Simulation summary

Within optB88-vdW//r2SCAN+rVV10, the reaction C2H3O2* → C2H3O* + O* at a full inhibitor layer of acetic acid (bound by AcOH → C2H3O2* + H*; 3.2 per nm²) on clean C54-TiSi2(001) (surface cell area 1.57 nm²) (remark: r2SCAN+rVV10 missed its lab check on layers' densities and losses; the products may lie far above their lowest places; the slab has a lower form) is found to have a reaction energy (to the adsorbed products) of 0.07 eV.
Within RPBE//rev-vdW-DF2, CHCHC(CHC)CHCH* + O* → CHCHC(CHC)CHC* + OH* on Ni(111) (remark: not checked against measurements) is found to have a reaction energy (each species adsorbed separately) of 0.20 eV.
Within r2SCAN+rVV10//rev-vdW-DF2, scission of SiHI2* into SiI2* and H* on the (011) face of IrSi terminated by Si (axes b < a < c) (remark: not checked against measurements) is found to have a reaction energy (each species adsorbed separately) of -0.41 eV.
Within r2SCAN+rVV10, the reaction Si-OH + H2O → Si-OH + H2O of one molecule with one Si-OH bond in amorphous SiO2 with one OH group per six Si atoms (Si36O75H6 model) (at a representative 1.6 Å Si–O bond, with the attacked Si coordinated by 4 O, and the leaving O by 1 H and 1 Si at 126° to that bond) (remark: this method missed its lab check on reaction energies; the glass is a bond-switching model; an exchange, so it measures only a rearrangement of the glass) is found to have a reaction energy (from the free gas and the empty glass, with the by-product removed to the gas, negative if favourable) of 0.00 eV.
Within rev-vdW-DF2, CHC_ads → C2_ads + H_ads on silicon-terminated TaSi2(10-12) (remark: not checked against measurements) is found to have a reaction energy (each species adsorbed separately) of 0.79 eV.
Within r2SCAN+rVV10//rev-vdW-DF2, the Langmuir–Hinshelwood step SiH4* + F* → SiH3* + HF* on the (110) surface of Mo precovered with 7.1 F per nm² (supercell area of 1.12 nm²) (remark: not checked against measurements; the layer rearranges into a higher form than its reference, and a lower one may exist; an adsorbed state may be short-lived; it may split as it lands) is found to have a reaction energy (each species adsorbed separately) of 1.11 eV.
The reaction O-H* + MoCp2H2 → O-MoH(C5H5)2* + H2 (MoCp2H2 = bis(cyclopentadienyl)dihydridomolybdenum) on a-WO3 surface (4.1 OH nm⁻²) representing the native oxide of tungsten (surface cell area 1.46 nm²) was studied in HSE06-D3(BJ)//r2SCAN+rVV10 (remark: not checked against measurements; one patch of a glass that a learned potential made), where its reaction energy (from the separated reactants to the separated products) equals -0.97 eV.
the reaction AlH3Br* → AlH3* + Br* on Al-terminated γ-TiAl(110) was studied in rev-vdW-DF2 (remark: this method puts whole depositions too far uphill; a bond is so stretched that an adsorbate may be little more than its pieces), where its reaction energy (each species adsorbed separately) equals 0.54 eV.
SiHF2_ads → SiHF_ads + F_ads on silicon-terminated Mo3Si(110) was studied in RPBE//rev-vdW-DF2 (remark: not checked against measurements), where its reaction energy (each species adsorbed separately) equals 0.22 eV.
Within optB88-vdW//rev-vdW-DF2, H transfer from HCOOH* to iPr-amd* to form HiPr-amd* and HCOO* on Cu(111) (HiPr-amd: N,N'-diisopropylacetamidine, iPr-amd: N,N'-diisopropylacetamidinate) (remark: not checked against measurements) is found to have a reaction energy (each species adsorbed separately) of -0.61 eV.
the reaction N(CH3)2* → CH3NCH2* + H* on Si-terminated hexagonal MoSi2(10-11) was studied in RPBE//rev-vdW-DF2 (remark: not checked against measurements), where its reaction energy (each species adsorbed separately) equals 0.12 eV.
The reaction MoCl5 → MoCl4* + Cl* at a full inhibitor layer of trimethoxy(propyl)silane (bound by Si(nPr)(OMe)3 → SiC6H15O3* + ½ H2; 1.9 per nm²) on bare Ru(0001) (1.57 nm² cell) was studied in optB88-vdW//r2SCAN+rVV10 (remark: not checked against measurements; the inhibitors move aside, over an unknown barrier), where its reaction energy (from the separated reactants to the adsorbed products) equals -3.71 eV.